Simulation summary

PBE+D3(BJ) predicts that the (001) CsGaS2-mC16 surface (13.8 Å film) (remark: doubtful: it includes the strain energy of another functional's geometry) has a specific surface energy of 0.48 J m-2. PBE predicts that Ge3Si2Sn (Pmn2_1) has a B_0 of 63 GPa. PBE gives W on the Nb site (W_{Nb}) in Li2NbO6Ta (R3) (1 in 4) (remark: doubtful: it includes the strain energy of another functional's geometry) a substitutional energy of 3.07 eV. PBEsol gives the (11-20) CdHgSSe surface (P3m1) (4.2 Å film) a specific surface energy of 0.21 J m-2.